r²SCAN+rVV10 with HSE06 band edges predicts that tetragonal NbP(001) on tetragonal AlInAs2(100) [zincblende (110)], lattice match 4 (remark: this method failed a lab check: a barrier's change between two metals on one substrate) has an electron barrier of 0.748 eV and a hole barrier of 0.650 eV.

r²SCAN+rVV10 with HSE06 band edges predicts that fcc Pt(100) on trigonal La2O2Se(01-11) (remark: this method failed a lab check: a barrier's change between two metals on one substrate) has an electron barrier of 2.04 eV and a hole barrier of 1.22 eV.

r²SCAN with HSE06 band edges predicts that Er3Si5/Ge(111) (remark: 4f levels left out) has an electron barrier of 0.247 eV and a hole barrier of 0.406 eV.

r²SCAN+rVV10 with HSE06 band edges predicts that fcc Pb(110) on γ-Sr2GeSe4(010), lattice match 3 (remark: this method failed a lab check: a barrier's change between two metals on one substrate) has an electron barrier of 0.898 eV and a hole barrier of 1.73 eV.

r²SCAN+rVV10 with HSE06 band edges gives bcc Ta(110) on zinc-blende BeTe(110) (remark: this method failed a lab check: a barrier's change between two metals on one substrate) an electron barrier of 1.30 eV and a hole barrier of 1.08 eV.

r²SCAN+rVV10 with HSE06 band edges predicts that I4/mmm MoSi2(101) on P4mm PbTiO3(100) (remark: this method failed a lab check: a barrier's change between two metals on one substrate) has an electron barrier of 0.497 eV and a hole barrier of 2.36 eV.

r²SCAN with hybrid band edges predicts that the a-Zr0.8La0.2O1.16N0.5/4H-SiC interface (remark: a learned potential made the glass; this method failed a lab check: barrier for electrons) has an electron barrier of -0.371 eV.

r²SCAN+rVV10 with HSE06 band edges gives tetragonal MnIr(112) on perovskite GdGaO3(100) (remark: this method failed a lab check: a barrier's change between two metals on one substrate; 4f levels left out) an electron barrier of 2.69 eV and a hole barrier of 3.13 eV.

r²SCAN+rVV10 with HSE06 band edges gives δ-NbN(100) on tetragonal BaSrTi2O6(100) [perovskite (110)] (remark: this method failed a lab check: a barrier's change between two metals on one substrate) an electron barrier of 0.0300 eV and a hole barrier of 3.28 eV.

r²SCAN with HSE06 band edges gives Sc3Si5/Ge(110) an electron barrier of 0.263 eV and a hole barrier of 0.389 eV.

r²SCAN+rVV10 with HSE06 band edges predicts that rhombohedral Ni3S2(10-11) on hexagonal CuScO2(11-20) (remark: this method failed a lab check: a barrier's change between two metals on one substrate) has an electron barrier of 2.53 eV and a hole barrier of 1.12 eV.

r²SCAN+rVV10 with HSE06 band edges gives fcc Al(100) on rhombohedral LaCuO2(01-12), lattice match 2 (remark: this method failed a lab check: a barrier's change between two metals on one substrate) an electron barrier of 1.02 eV and a hole barrier of 2.80 eV.

r²SCAN+rVV10 with HSE06 band edges gives Im-3m Mo(110) on C2/c LiTa3O8(110) (remark: this method failed a lab check: a barrier's change between two metals on one substrate) an electron barrier of 0.668 eV and a hole barrier of 4.24 eV.

r²SCAN+rVV10 with HSE06 band edges gives bcc V(100) on cubic NaBr(100) (remark: this method failed a lab check: a barrier's change between two metals on one substrate) an electron barrier of 0.655 eV and a hole barrier of 4.68 eV.

r²SCAN+rVV10 with HSE06 band edges gives monoclinic Ni3Sn4(001) on cubic BAs(110) (remark: this method failed a lab check: a barrier's change between two metals on one substrate) an electron barrier of 1.36 eV and a hole barrier of 0.394 eV.

r²SCAN+rVV10 with HSE06 band edges predicts that monolayer InSe on a NbS2 electrode (remark: this method failed a lab check: a barrier's change between two contacts, against spectra) has an electron barrier of 1.81 eV and a hole barrier of 0.598 eV.

r²SCAN+rVV10 with HSE06 band edges gives fcc Pd(111) on rhombohedral Ba2PCl(0001) (remark: this method failed a lab check: a barrier's change between two metals on one substrate) an electron barrier of 1.49 eV and a hole barrier of 0.321 eV.

r²SCAN+rVV10 with HSE06 band edges gives hexagonal Tc(10-10) on tetragonal ZnSnP2(101) (remark: this method failed a lab check: a barrier's change between two metals on one substrate) an electron barrier of 1.19 eV and a hole barrier of 0.531 eV.

r²SCAN+rVV10 with HSE06 band edges predicts that cubic TiN(100) on rhombohedral RbSmO2(0001) (remark: this method failed a lab check: a barrier's change between two metals on one substrate; 4f levels left out) has an electron barrier of 4.16 eV and a hole barrier of 0.727 eV.

r²SCAN+rVV10 with HSE06 band edges gives hexagonal TaSi2(10-10) on monoclinic LaVO4(001) (remark: this method failed a lab check: a barrier's change between two metals on one substrate) an electron barrier of 0.667 eV and a hole barrier of 4.45 eV.

r²SCAN+rVV10 with HSE06 band edges gives Fm-3m Pt(100) on R-3m CuRhO2(01-12) (remark: this method failed a lab check: a barrier's change between two metals on one substrate) an electron barrier of 1.29 eV and a hole barrier of 0.997 eV.

r²SCAN+rVV10 with HSE06 band edges predicts that Fm-3m Cu(100) on P4/nmm BaZrN2(001) (remark: this method failed a lab check: a barrier's change between two metals on one substrate) has an electron barrier of 0.927 eV and a hole barrier of 1.06 eV.

r²SCAN with HSE06 band edges predicts that CoSi2/GaP(001) (remark: this method failed a lab check: a barrier's change between two contacts on one III–V crystal; this method failed a lab check: a barrier's change between two nitrides or other such compounds on Si or Ge) has an electron barrier of 1.32 eV and a hole barrier of 0.917 eV.

r²SCAN+rVV10 with HSE06 band edges predicts that C15 YNi2(110) on cuprite Cu2O(110) (remark: this method failed a lab check: a barrier's change between two metals on one substrate) has an electron barrier of 0.495 eV and a hole barrier of 1.46 eV.

r²SCAN+rVV10 with HSE06 band edges predicts that C49 ZrSi2(010) on hexagonal MoTe2(0001) (remark: this method failed a lab check: a barrier's change between two metals on one substrate) has an electron barrier of 0.270 eV and a hole barrier of 0.938 eV.

r²SCAN+rVV10 with HSE06 band edges predicts that cubic ScSb(100) on hexagonal AgCoO2(10-10) (remark: this method failed a lab check: a barrier's change between two metals on one substrate) has an electron barrier of 1.07 eV and a hole barrier of 1.72 eV.

r²SCAN+rVV10 with HSE06 band edges gives hexagonal Hf(0001) on ε-GaSe(0001) (remark: this method failed a lab check: a barrier's change between two metals on one substrate) an electron barrier of 1.39 eV and a hole barrier of 0.395 eV.

r²SCAN+rVV10 with HSE06 band edges gives Pm-3m LuPd(110) on I-42d SiO2(110) (remark: this method failed a lab check: a barrier's change between two metals on one substrate) an electron barrier of 2.79 eV and a hole barrier of 5.04 eV.

r²SCAN with HSE06 band edges gives HfC/BP(110) (remark: this method failed a lab check: a barrier's change between two contacts on one III–V crystal; this method failed a lab check: a barrier's change between two nitrides or other such compounds on Si or Ge) an electron barrier of 1.24 eV and a hole barrier of 0.708 eV.

r²SCAN+rVV10 with HSE06 band edges predicts that TiN(001)/baddeleyite-structured ZrO2(−111) has an electron barrier of 1.00 eV. Experiment gives TiN on ZrO2 a Schottky barrier for electrons of 2 eV (film, in ZrO2/SrO/ZrO2 capacitor stack, approximate, internal photoemission).

r²SCAN+rVV10 with HSE06 band edges predicts that Cu(111)/Sr-terminated SrHfO3(010) has an electron barrier of 2.53 eV.

r²SCAN+rVV10 with HSE06 band edges predicts that fcc Al(100) on tetragonal Cu2ZnSnSe4(100) (remark: this method failed a lab check: a barrier's change between two metals on one substrate) has an electron barrier of 0.197 eV and a hole barrier of 0.566 eV.